{"formula": "trigonal Hf1 N3 Ti1 Zr1", "sg": "#156", "xc": "PET-MAD-S 1.6 (machine-learned potential)", "shear modulus (Hill average) [GPa]": 140.2, "Young's modulus (Hill average) [GPa]": 347.2, "elastic constant C11 [GPa]": 390.1, "elastic constant C12 [GPa]": 111.1, "elastic constant C13 [GPa]": 153.4, "elastic constant C33 [GPa]": 371.2}
{"formula": "trigonal Nb2 O3 Se1", "sg": "#156", "xc": "PBE+D3(BJ)", "energy of formation [eV per atom]": -1.8}
{"formula": "cubic Ag1 Mn1 Pb1 Pt1", "sg": "#216", "xc": "MACE-MPA-0 (machine-learned potential)", "energy of formation [eV per atom]": 0.1}
{"formula": "tetragonal As1 Cr1 Lu1 S1", "sg": "#129", "xc": "HSE03", "calculated band gap [eV]": 0.0}
{"formula": "tantalum(IV) selenide (TaSe₂)", "case": "2D sheet, -2% biaxial strain in its plane", "xc": "PBE+SOC", "density of states within about 0.2 eV of the Fermi level [states/eV per atom]": 0.737}
{"formula": "orthorhombic O8 Ti2 V1 W1", "sg": "#21", "case": "+2.4% uniaxial strain along [010]", "xc": "PBE", "density of states within about 0.4 eV of the Fermi level [states/eV per atom]": 0.503, "spin polarisation near the Fermi level [%]": 54.67, "largest spin moment on one atom [μB]": 1.740}
{"formula": "Al4PSb2As", "sg": "Pmm2", "xc": "GW (G0W0 from PBE)", "calculated smallest direct gap [eV]": 1.269}
{"formula": "InGa3As2Sb2", "sg": "Cmm2", "xc": "PBE", "remark": "doubtful", "elastic Debye temperature [K]": 248.2}
{"formula": "CoCuAl5", "sg": "Cm", "xc": "r2SCAN", "shortest distance from Al to its first shell of neighbours [Å]": 2.465, "longest distance from Al to its first shell of neighbours [Å]": 3.087}
{"formula": "tetragonal Hf1 O4 Sn1", "sg": "#109", "case": "at 15 GPa", "xc": "r2SCAN", "mean electron mass [electron masses]": 0.37}
{"formula": "trigonal ordered CuS₀.₅Se₀.₅", "sg": "#156", "xc": "PBEsol", "volume [Å³ per atom]": 18}
{"formula": "Rb2PbO3", "sg": "Cmcm", "case": "+1.6% uniaxial strain along [100]", "xc": "PBEsol", "energy relative to the unstrained cell [meV/atom]": 0.774, "uniaxial stress, positive in tension [GPa]": 0.898}